tetragonal Y2PtZn [P4/mmm, #123], point defect Y_i (q = 0), 32-atom cell, from the pure elements by r2SCAN (remark: doubtful: it includes the strain energy of another functional's geometry) => ΔEf 3.11 eV
2H-SiC [P63mc], neutral Li interstitial, under -0.75% of biaxial strain in the (0001) plane, 48-atom cell, Si-rich by PET-OMat-S (machine-learned potential) => ΔEf 1.51 eV